First-principles data

Al4Sb3As (space group Pmn21, No. 31) by r2SCAN+rVV10 => formation energy -0.31 eV per atom
Ga2Ni3Mg(11-20) (space group P-3m1, No. 164) by RPBE => adsorption energy of CH3 by RPBE 0.98 eV
AlZn4CuS6 (space group C222, No. 21) by HSE06 => calculated band gap 2.93 eV
germanium disulfide (space group I-42d, No. 122) by a fit to the RPA's screening (on r2SCAN's bands) => inverse range of the screening 1.21 Å⁻¹
Ga3Bi2La3O12 (space group Ia-3d, No. 230) by r2SCANh => calculated least direct gap 3.03 eV, density 7.06 g/cm³, energy above competing phases 54 meV/atom
Ga5V4O16(AsO4)·H2O (space group P1, No. 1) by r²SCAN => shear modulus 13 GPa, Young's modulus 29 GPa
Zr5Li2O2 (space group R3m, No. 160) by r²SCAN => formation energy -1.22 eV per atom
Zr11YN16(101) (space group Pm, No. 6) by r²SCAN => surface energy 1.64 J/m²
Sn3ZnO7 (space group P-1, No. 2) by r²SCAN => density 6.85 g/cm³, cohesive energy 4.59 eV/atom
AgCaAsS3 (space group P213, No. 198) by evGW0 from r2SCAN => least direct gap by evGW0 4.50 eV
Au4Pt5Pd3(001) (space group P4/mmm, No. 123) by r²SCAN => adsorption energy of O by r2SCAN 2.13 eV, adsorption energy of OOH by r2SCAN 4.02 eV, adsorption energy of O less that of OOH by r2SCAN -1.89 eV
MoTi2B4C (space group R3m, No. 160), spin-restricted by r²SCAN => formation energy -0.86 eV per atom